Computed values

crystal	symmetry	case	functional	remark	directional harmonic mean hole mass ⟨1/mh*⟩⁻¹ [m0]
SnCdO₂	Cm, monoclinic	on the lattice of SnGeO2	rev-vdW-DF2	-	0.919
Ba₂PbTi₃O₉	P4/mmm, tetragonal	at 5 GPa	LAK	doubtful	1.572
β-BiI	C2/m	+1% uniaxial strain along [100]	DFT-LDA	-	0.727
ZnCdGa4O8	F-43m	-	r2SCAN meta-GGA	doubtful	2.022